DFT results

Crystal  System  Theory  Remark  ¹¹⁵In quadrupolar coupling constant C_Q [MHz]
low-density a-InGaZnO4 (ρ = 4.75 g/cm³)  In atom (bonded to 6 O at 2.09 to 2.48 Å), quenched structure 2, no defects  r2SCAN with semicore states  such values missed their lab check, which had only other elements; a learned potential made the glass  -221